Computed values

C3H5N5 in P2_1/c, #14, 2 GPa by HSE06+D3(BJ) (remark: without LO-TO splitting) => highest phonon wavenumber at q = 0 (without LO–TO splitting) 3313 cm-1
VInSbF6 in P3, spins parallel by rev-vdW-DF2 => unit-cell parameter a 5.867 angstrom, length of lattice vector c 5.015 angstrom, density 4.459 g/cm³, mean nearest-neighbour distance 2.120 angstrom
GeP in R-3m, #166, same cell size and shape as SiP by r2SCAN+D3(BJ) => C33 55.77 GPa, C44 22.00 GPa, ν (Hill average) 0.213
Ga3AlPSb3 in Pmm2 by r2SCAN meta-GGA => CBM effective mass 0.15 m_e